Calculated properties

At the r2SCAN+rVV10 level, a free-standing (110) film of 5 cation layers cut from α-PbO2-type (Pbcn) SnO2 (indexed on a 4.7 × 5.7 × 5.2 Å cell, bare) (remark: not checked against measurements) shows an in-plane surface stress τ in the direction of the 5.23 Å cell vector (positive in tension) of -1.67 N/m, a tension-positive surface stress at right angles to the cell's 5.23 Å side of -0.95 N/m and an unsigned shear surface stress along the cell's 5.23 Å side of 0.00 N/m.
According to r2SCAN+rVV10, an unsupported 6-cation-layer ZrO2 (100) slab cleaved from the monoclinic P21/c phase (HCl coverage of 2 per 28 Å² on each side) (remark: not checked against measurements) has an in-plane surface stress τ in the direction of the 5.23 Å cell vector (positive in tension) of -2.57 N/m, a tension-positive surface stress at right angles to the cell's 5.23 Å side of 0.84 N/m and an unsigned shear surface stress along the cell's 5.23 Å side of 0.00 N/m.